First-principles data

crystal	system	method	remark	result
Si(100)-(2×1):F with one F per dimer atom	etch step (*Si)2(*SiF)Si• + NF3(g) → (*Si)2(*SiF)SiF + NF2(g) (the dangling bond taking F from NF3), 1.18 nm² surface cell	r2SCAN+rVV10	its k-points omit Γ, so the gap may be too wide	theoretical thin-slab bandgap (before the etch step, surface states included) 1.09 eV; theoretical transition-state bandgap of the thin slab with surface states 0.95 eV; theoretical electronic band gap of the thin slab model at the end of the step, including surface states, with any evolved gas removed 1.43 eV
α-cristobalite SiO2(101) with 4.9 single silanols per nm²	etch step (*O)2SiCl2 + HF(g) → (*O)SiCl2F + *OH (HF breaking the Si-O back bond; once the site has reacted with 1 HCl), 1.63 nm² cell	r2SCAN+rVV10	-	theoretical thin-slab bandgap (before the etch step, surface states included) 6.59 eV; theoretical transition-state bandgap of the thin slab with surface states 6.45 eV; theoretical E_gap (thin slab, incl. surface states, products adsorbed) 6.52 eV
amorphous Si3N4 with 4.3 NH2 and 4.3 NH per nm²	etch step (*N)3SiF + HF(g) → (*N)2SiF2 + *NH (HF breaking the Si-N back bond), at the Si that starts bonded to F at 1.60, N at 1.73, N at 1.76 and N at 1.78 Å, whose 1.78 Å bond breaks, 1.16 nm² cell	HSE06-D3(BJ)//r2SCAN+rVV10	its edge-sharing tetrahedra may be unusually reactive; one patch of a glass that a learned potential made; one site of one small amorphous model; the surface is metastable, as it has a lower form	theoretical E_gap (thin slab, incl. surface states, products adsorbed) 4.60 eV